Simulation summary

| Compound | Case | Theory | Remark | Result |
|---|---|---|---|---|
| the aqueous cleavage of the Ge-H bond of GeH(SiH3)2-H (a cluster model of SiGe) by acid hydrolysis with H3O⁺ | 3 further explicit waters, etchant at 1 mol/L, direct path with no adduct | PBE0-D3(BJ)/SMD//B3LYP-D4 | this method missed its lab check; the change with temperature is unreliable; ωB97M-V's barriers for Ge and SiGe are far above those from measured etch rates | base-10 logarithm of the per-bond Eyring rate in s⁻¹ at 80 °C and an etchant concentration of 1 mol L⁻¹ -10.1; base-10 logarithm of the per-bond Eyring rate in s⁻¹ at 160 °C and an etchant concentration of 1 mol L⁻¹ -7.5 |
| the aqueous cleavage of the Si-O bond of Si(OSiH3)F2-OSiH3 (a cluster model of SiO2) by HF2⁻ | 2 further explicit waters, etchant at 1 mol/L, associative path | r2SCAN-D4/SMD//B3LYP-D4 | this method missed its lab check; the change with temperature is unreliable | base-10 logarithm of the per-bond Eyring rate in s⁻¹ at 80 °C and an etchant concentration of 1 mol L⁻¹ 8.1 |
| cleavage of the Ge–Si bond by aqueous NH2O⁻ in the Ge(SiH3)2(OH)-SiH3 cluster model of SiGe | with 3 extra explicit water molecules and 1 M etchant, via an associative route | ωB97M-V/C-PCM//B3LYP-D4 | this method missed its lab check; the change with temperature is unreliable; ωB97M-V's barriers for Ge and SiGe are far above those from measured etch rates | base-10 logarithm of the per-bond Eyring rate in s⁻¹ at 80 °C and an etchant concentration of 1 mol L⁻¹ 0.1 |
| Hf-N scission by HCl at an oxidized Hf nitride surface (aqueous, cluster model HfF3-NHHf(OH)3) | 3 additional explicit water molecules, 1 M preassociated etchant, incoming ligand binds to the metal first | PBE0-D3(BJ)/SMD//B3LYP-D4 | this method missed its lab check; the change with temperature is unreliable; the metal has fewer neighbors than in many solids, so may react far more easily than its film; the metal may hold too few waters; ωB97M-V's barriers on metals are below measured ones; forms with a further bridge, which can be much lower, were left out | lg(k/s⁻¹) per bond from Eyring theory at 80 °C and c(preassociated etchant) = 1 mol/L 3.9 |